Simulation summary

Calculations on Li4CoFe3O8 [R-3m] with r2SCAN meta-GGA yield a magnetic moment of 0.00 Bohr magnetons per atom.